RhFeBaP2 (I-4m2, no. 119) by MACE-MPA-0 (machine-learned potential) → elastic modulus C44 34.17 GPa, νH 0.278, isotropic aggregate VP 4.597 km s⁻¹, speed of sound (shear waves, polycrystal) 2.551 km s⁻¹, ΘD (elastic) 315.4 K
Sn2Ni2ScLa (P-3m1, no. 164) by MACE-MPA-0 (machine-learned potential) → elastic modulus C44 39.39 GPa, νH 0.285, isotropic aggregate VP 4.470 km s⁻¹, speed of sound (shear waves, polycrystal) 2.450 km s⁻¹, ΘD (elastic) 293.6 K
Al4Cu2AgIr (P3m1, no. 156) by PET-OMat-S (machine-learned potential) → elastic modulus C44 44.13 GPa, νH 0.332, isotropic aggregate VP 5.003 km s⁻¹, speed of sound (shear waves, polycrystal) 2.511 km s⁻¹, ΘD (elastic) 337.7 K
Zn2HgMg2S5 (R3m, no. 160) by PET-OMat-S (machine-learned potential) → elastic modulus C44 18.61 GPa, νH 0.333, isotropic aggregate VP 4.685 km s⁻¹, speed of sound (shear waves, polycrystal) 2.344 km s⁻¹, ΘD (elastic) 276.8 K
Sc5LaN6 (P-3m1, no. 164) by PET-MAD-S 1.6 (machine-learned potential) → elastic modulus C44 140.0 GPa, νH 0.180, isotropic aggregate VP 8.446 km s⁻¹, speed of sound (shear waves, polycrystal) 5.276 km s⁻¹, ΘD (elastic) 750.6 K
AlIn2NAs2 (P3m1, no. 156) by PET-MAD-S 1.6 (machine-learned potential) → elastic modulus C44 28.47 GPa, νH 0.303, Vickers hardness predicted by an empirical model 5.181 GPa, isotropic aggregate VP 4.769 km s⁻¹, speed of sound (shear waves, polycrystal) 2.534 km s⁻¹, ΘD (elastic) 301.9 K
CuNiHf (I4mm, no. 107) by MACE-MPA-0 (machine-learned potential) → elastic modulus C44 67.60 GPa, νH 0.293, isotropic aggregate VP 4.598 km s⁻¹, speed of sound (shear waves, polycrystal) 2.489 km s⁻¹, ΘD (elastic) 336.1 K
Ga3RhZr3Ge2 (P-62m, no. 189) by PET-MAD-S 1.6 (machine-learned potential) → elastic modulus C44 59.55 GPa, νH 0.347, isotropic aggregate VP 4.955 km s⁻¹, speed of sound (shear waves, polycrystal) 2.400 km s⁻¹, ΘD (elastic) 310.6 K
In3P2Sb (I-4m2, no. 119) by PBEsol → elastic modulus C44 34.07 GPa, νH 0.297, Vickers hardness predicted by an empirical model 3.989 GPa, isotropic aggregate VP 4.210 km s⁻¹, speed of sound (shear waves, polycrystal) 2.260 km s⁻¹, ΘD (elastic) 246.7 K
PbCs2Se2O8 (R-3m, no. 166) by MACE-MPA-0 (machine-learned potential) → elastic modulus C44 5.97 GPa, νH 0.364, isotropic aggregate VP 2.294 km s⁻¹, speed of sound (shear waves, polycrystal) 1.061 km s⁻¹, ΘD (elastic) 132.3 K
LiCa2NTe (P4/mmm) by PET-OMAD-S (machine-learned potential) → elastic modulus C44 49.69 GPa, νH 0.180, isotropic aggregate VP 5.485 km s⁻¹, speed of sound (shear waves, polycrystal) 3.427 km s⁻¹, ΘD (elastic) 416.7 K
AlZnAu2In (P3m1, no. 156) by SevenNet-0 (machine-learned potential) → elastic modulus C44 7.27 GPa, νH 0.449, isotropic aggregate VP 3.109 km s⁻¹, speed of sound (shear waves, polycrystal) 0.946 km s⁻¹, ΘD (elastic) 118.4 K
MgSrS2O8 (R-3, no. 148) by PET-MAD-S 1.6+D3(BJ) (machine-learned potential) → elastic modulus C44 48.08 GPa, νH 0.240, isotropic aggregate VP 5.901 km s⁻¹, speed of sound (shear waves, polycrystal) 3.451 km s⁻¹, ΘD (elastic) 504.8 K
Sn3Ti2S10 (P-3m1, no. 164) by MACE-MPA-0+D3(BJ) (machine-learned potential) → elastic modulus C44 13.80 GPa, νH 0.257
SrCuIrGe2 (I-4m2) by PET-OMat-S (machine-learned potential) → elastic modulus C44 43.95 GPa, νH 0.313, isotropic aggregate VP 3.683 km s⁻¹, speed of sound (shear waves, polycrystal) 1.923 km s⁻¹, ΘD (elastic) 238.3 K
Cu4Rh (I4/mmm, no. 139) by PET-MAD-S 1.6 (machine-learned potential) → elastic modulus C44 98.29 GPa, νH 0.339, isotropic aggregate VP 4.766 km s⁻¹, speed of sound (shear waves, polycrystal) 2.353 km s⁻¹, ΘD (elastic) 343.3 K
Zn5GaAg (P4/mmm, no. 123) by MACE-MPA-0 (machine-learned potential) → elastic modulus C44 18.10 GPa, νH 0.381, isotropic aggregate VP 3.356 km s⁻¹, speed of sound (shear waves, polycrystal) 1.472 km s⁻¹, ΘD (elastic) 192.7 K
Ga2AlPAs2 (P3m1) by PET-OMat-S (machine-learned potential) → elastic modulus C44 36.13 GPa, νH 0.242, Vickers hardness predicted by an empirical model 6.254 GPa, isotropic aggregate VP 5.364 km s⁻¹, speed of sound (shear waves, polycrystal) 3.129 km s⁻¹, ΘD (elastic) 364.8 K
BiZrLa (P4/nmm, no. 129) by MACE-MPA-0 (machine-learned potential) → elastic modulus C44 16.14 GPa, νH 0.365, isotropic aggregate VP 3.347 km s⁻¹, speed of sound (shear waves, polycrystal) 1.542 km s⁻¹, ΘD (elastic) 167.7 K
Zn2HfY (P4/mmm, no. 123) by SevenNet-0 (machine-learned potential) → elastic modulus C44 26.04 GPa, νH 0.399, isotropic aggregate VP 3.670 km s⁻¹, speed of sound (shear waves, polycrystal) 1.502 km s⁻¹, ΘD (elastic) 185.7 K
ordered AlAs0.4Sb0.6 (R3m, no. 160) by PET-OMat-S (machine-learned potential) → elastic modulus C44 28.01 GPa, νH 0.261, Vickers hardness predicted by an empirical model 4.686 GPa, isotropic aggregate VP 4.945 km s⁻¹, speed of sound (shear waves, polycrystal) 2.811 km s⁻¹, ΘD (elastic) 308.3 K
GePdNi2Si2 (P4mm, no. 99) by MACE-MPA-0 (machine-learned potential) → elastic modulus C44 17.67 GPa, νH 0.397, isotropic aggregate VP 4.838 km s⁻¹, speed of sound (shear waves, polycrystal) 1.998 km s⁻¹, ΘD (elastic) 282.4 K
VPd7 (I4/mmm) by PET-OMAD-S (machine-learned potential) → elastic modulus C44 89.55 GPa, νH 0.343, isotropic aggregate VP 4.974 km s⁻¹, speed of sound (shear waves, polycrystal) 2.434 km s⁻¹, ΘD (elastic) 335.6 K
SrBaLi2P2 (P-3m1, no. 164) by SevenNet-l3i5 (machine-learned potential) → elastic modulus C44 28.28 GPa, νH 0.223, isotropic aggregate VP 4.665 km s⁻¹, speed of sound (shear waves, polycrystal) 2.785 km s⁻¹, ΘD (elastic) 318.1 K